First-principles data

ordered PbTe$_{0.25}$S$_{0.25}$Se$_{0.5}$ (I4/mmm, no. 139)
functional: PET-OMat-S (machine-learned potential)
volume: 30.7 A^3/atom

ordered TiS$_{0.5}$TeSe$_{0.5}$, freestanding sheet
functional: DFT-PBEsol
workfunction: 5.06 eV

(100) NiSn surface (Pnma, no. 62), 8.8 Å thick film
functional: DFT-PBEsol
mean nearest-neighbour distance: 2.499 Å
slab thickness d between the centres of the outermost atoms: 8.350 Å
shortest interatomic contact: 2.435 Å

TiBr3 (R-3), sheet, 2 layers
functional: optB88-vdW
density of states N(E) averaged over approximately E$_{F}$ ± 0.2 eV: 0.752 states/eV per atom
electron spin polarization in an energy window around E$_{F}$: 99.99 %
largest on-site spin moment: 0.973 μB